Compound & Space group & System & Method & Remark & Result & measured \\
\hline
Sc₄IrNi₂Cu & R3̄m, No. 166 & Fe_{Ni}, doped with 25% iron & DFT (r2SCAN) & - & a-axis length 4.497 angstrom; length of lattice vector c 22.10 angstrom; avg. dopant–NN distance (14 neighbors) 2.919 angstrom; ΔV/V (per-atom volumes) -0.614 % & - \\
Ca₄GeSe₅ & I4, No. 79 & - & DFT (r2SCAN) & - & a-axis length 9.331 angstrom; length of lattice vector c 5.918 angstrom & - \\
ScTiN & Pnma, No. 62 & - & DFT (r2SCAN) & - & a-axis length 5.339 angstrom; b-axis lattice constant 3.156 angstrom; length of lattice vector c 10.16 angstrom; density 4.144 g/cm³; ⟨dNN⟩ 2.097 angstrom; shortest nearest-neighbor distance 2.049 angstrom & - \\
Ge₇S₂Se₂Te₃ & Cm, No. 8 & - & DFT (r2SCAN) & - & a-axis length 7.700 angstrom; b-axis lattice constant 4.009 angstrom; length of lattice vector c 23.00 angstrom & - \\
Sb₄Se₃ & C2/m, No. 12 & Cl_{Se} (site 3 of 3), 1 out of 18 & r2SCAN+D3(BJ) & - & a-axis length 7.163 angstrom; b-axis lattice constant 4.154 angstrom; length of lattice vector c 26.85 angstrom; avg. dopant–NN distance (3 neighbors) 2.974 angstrom; ΔV/V (per-atom volumes) 0.553 % & - \\
In₂GaP₃ & Pmn2₁, No. 31 & Ge_{Ga}, 1 out of 4 & DFT (r2SCAN) & - & a-axis length 4.122 angstrom; b-axis lattice constant 12.28 angstrom; length of lattice vector c 5.693 angstrom; avg. dopant–NN distance (4 neighbors) 2.423 angstrom; ΔV/V (per-atom volumes) 0.860 % & - \\
RhAuCuZn & F4̄3m, No. 216 & - & DFT (r2SCAN) & - & a-axis length 6.047 angstrom; density 12.88 g/cm³; ⟨dNN⟩ 2.619 angstrom; shortest nearest-neighbor distance 2.619 angstrom & - \\
ZrVO₄F & C2/m, No. 12 & - & DFT (r2SCAN) & - & a-axis length 9.010 angstrom; b-axis lattice constant 6.787 angstrom; length of lattice vector c 6.507 angstrom & - \\
ZnC & P6₃/mmc, No. 194 & Ga_{Zn}, doped with 25% gallium & r2SCAN+D3(BJ) & - & a-axis length 2.491 angstrom; avg. dopant–NN distance (6 neighbors) 2.491 angstrom & - \\
TlCl & Fm-3m & Pb substituting for Tl, 1 in 16 & DFT (r2SCAN) & - & a-axis length 6.417 angstrom; avg. dopant–NN distance (6 neighbors) 2.967 angstrom; ΔV/V (per-atom volumes) -0.630 % & - \\
Ca₂Al₂O₅ & Ima2, No. 46 & S_{O} (site 3 of 3), 1 out of 20 & hybrid DFT (HSE06) & - & a-axis length 14.76 angstrom; b-axis lattice constant 5.423 angstrom; length of lattice vector c 5.255 angstrom; mean distance between the dopant and the closest atom 2.116 angstrom; ΔV/V (per-atom volumes) 3.552 % & - \\
4H-ZnS & P6₃mc, No. 186 & - & DFT (r2SCAN) & - & a-axis length 3.808 angstrom; length of lattice vector c 12.47 angstrom & a = 3.82, c = 12.48 Å (4H) \\
Hf₂AgCu & P4mm, No. 99 & - & DFT (r2SCAN) & - & a-axis length 3.340 angstrom; length of lattice vector c 6.463 angstrom & - \\
La₁₂AgAl₃ & P4/mmm, No. 123 & Ga_{Al} (site 2 of 2), 1 out of 6 & DFT (r2SCAN) & - & a-axis length 4.968 angstrom; length of lattice vector c 20.01 angstrom; avg. dopant–NN distance (12 neighbors) 3.501 angstrom; ΔV/V (per-atom volumes) -0.378 % & - \\
AgCu₂ & - & (11-20) film, t_film ≈ 8 Å, surface ∥ parent {211}_cubic & DFT-PBEsol & - & a-axis length 6.497 angstrom; b-axis lattice constant 7.951 angstrom; ⟨dNN⟩ 2.530 angstrom; geometric thickness (center to center of the outermost atoms) 7.551 angstrom & - \\
IrIn₆ & P4/mmm, No. 123 & Cu_{Ir}, 1 out of 4 & DFT (r2SCAN) & - & a-axis length 4.568 angstrom; length of lattice vector c 8.060 angstrom; avg. dopant–NN distance (8 neighbors) 2.747 angstrom; ΔV/V (per-atom volumes) -0.275 % & - \\
Fe₃Ni & P2/m, No. 10 & Co_{Fe} (8-fold site), doped with 8.33% cobalt & DFT (r2SCAN) & - & a-axis length 2.461 angstrom; b-axis lattice constant 4.014 angstrom; length of lattice vector c 4.717 angstrom; avg. dopant–NN distance (8 neighbors) 2.451 angstrom; ΔV/V (per-atom volumes) -0.309 % & - \\
Sn₅BiSe₆ & C2/m, No. 12 & Al_{Sn} (site 3 of 3), 1 out of 20 & DFT (r2SCAN) & doubtful: the cells may differ in a second way, such as a distortion that only some of them made, so their differences needn't come from the stated change & a-axis length 7.220 angstrom; b-axis lattice constant 13.81 angstrom; length of lattice vector c 7.250 angstrom; avg. dopant–NN distance (6 neighbors) 2.619 angstrom; ΔV/V (per-atom volumes) 1.797 % & - \\
KYGeS4 & P21 & P substituting for S (site 3 of 4), 1 in 16 & hybrid DFT (HSE06) & - & a-axis length 6.547 angstrom; b-axis lattice constant 6.583 angstrom; length of lattice vector c 8.840 angstrom; mean distance between the dopant and the closest atom 2.269 angstrom; ΔV/V (per-atom volumes) 0.253 % & - \\
GaAlPAs & P3m1, No. 156 & Te_{P}, 1 out of 9 & DFT (r2SCAN) & - & a-axis length 3.964 angstrom; length of lattice vector c 6.500 angstrom; avg. dopant–NN distance (4 neighbors) 2.696 angstrom; ΔV/V (per-atom volumes) 2.504 % & - \\
ZrNi3Zn2 & P-3m1 & In substituting for Zn (next to 8 Ni), 6.25% In & DFT (r2SCAN) & - & a-axis length 4.206 angstrom; length of lattice vector c 10.40 angstrom; avg. dopant–NN distance (8 neighbors) 2.628 angstrom; ΔV/V (per-atom volumes) 1.044 % & - \\
RbKCl2 & Fm-3m & Na substituting for Rb, 1 in 8 & DFT (r2SCAN) & - & a-axis length 7.665 angstrom; avg. dopant–NN distance (8 neighbors) 3.211 angstrom; ΔV/V (per-atom volumes) -1.929 % & - \\
Ga₂PAs & Pmc2₁, No. 26 & Al_{Ga} (site 4 of 4), doped with 12.5% aluminum & hybrid DFT (HSE06) & - & a-axis length 3.943 angstrom; b-axis lattice constant 7.889 angstrom; length of lattice vector c 11.13 angstrom; avg. dopant–NN distance (4 neighbors) 2.410 angstrom; ΔV/V (per-atom volumes) 0.053 % & - \\
Ta4V5WC5 & P3m1 & - & DFT (r2SCAN) & - & a-axis length 3.009 angstrom; length of lattice vector c 23.39 angstrom & - \\
Ca₃Au₄Sn & R3̄m, No. 166 & Pt_{Au} (14-fold site), 1 out of 16 & DFT (r2SCAN) & - & a-axis length 5.002 angstrom; length of lattice vector c 24.91 angstrom; avg. dopant–NN distance (14 neighbors) 3.278 angstrom; ΔV/V (per-atom volumes) -0.415 % & - \\
KInCl₃ & R3, No. 146 & - & DFT (r2SCAN) & - & a-axis length 7.572 angstrom; length of lattice vector c 19.15 angstrom & - \\
TiPd & P4/mmm, No. 123 & In_{Pd}, 1 out of 16 & DFT (r2SCAN) & - & a-axis length 2.818 angstrom; length of lattice vector c 3.904 angstrom; avg. dopant–NN distance (12 neighbors) 2.853 angstrom; ΔV/V (per-atom volumes) 1.292 % & - \\
Ti₆C₃N₂ & C2/m, No. 12 & - & DFT (r2SCAN) & - & a-axis length 5.283 angstrom; b-axis lattice constant 9.117 angstrom; length of lattice vector c 5.244 angstrom; density 4.903 g/cm³; ⟨dNN⟩ 2.062 angstrom; conventional unit cell angle β 109.6 degrees & - \\
Ti₃In & P4/mmm, No. 123 & - & DFT (r2SCAN) & - & a-axis length 3.283 angstrom; length of lattice vector c 6.729 angstrom; density 5.916 g/cm³; ⟨dNN⟩ 2.834 angstrom; mean bond length at the Ti site for 8-fold coordination 2.845 angstrom & - \\
Pt5AlSi & P4/mmm & Ga substituting for Al, 1 in 4 & DFT (r2SCAN) & - & a-axis length 3.910 angstrom; length of lattice vector c 6.910 angstrom; avg. dopant–NN distance (12 neighbors) 2.787 angstrom; ΔV/V (per-atom volumes) 0.204 % & - \\
LaAl₃Si & I4mm, No. 107 & In_{Al} (5-fold site), 1 out of 15 & DFT (r2SCAN) & - & a-axis length 4.284 angstrom; length of lattice vector c 11.14 angstrom; avg. dopant–NN distance (5 neighbors) 2.716 angstrom; ΔV/V (per-atom volumes) 1.610 % & - \\
Fe7Co2 & P-3m1 & Au substituting for Fe (next to 4 Co and 4 Fe), 1 in 28 & DFT (r2SCAN) & - & a-axis length 4.043 angstrom; length of lattice vector c 7.443 angstrom; avg. dopant–NN distance (8 neighbors) 2.550 angstrom; ΔV/V (per-atom volumes) 1.814 % & - \\